Calculated properties

TiGeO4 [I-4], -0.75% biaxial strain in the (001) plane
functional: BEEF-vdW
electron effective mass: 2.32 electron masses

CdCoCsH₆ [P312, no. 149], at p = 9 GPa
functional: rSCAN
electron effective mass: 1.07 electron masses